Q: What does r2SCAN+rVV10 give for glassy Ta0.58Bi0.19Ti0.16Ba0.07O2.125 (remark: a learned potential made the glass; this method failed its lab check; its conductivities tend to be low)?
A: The Allen-Feldman thermal conductivity at room temperature is 0.647 W/m·K and the thermal diffusivity (300 K) is 0.294 mm²/s.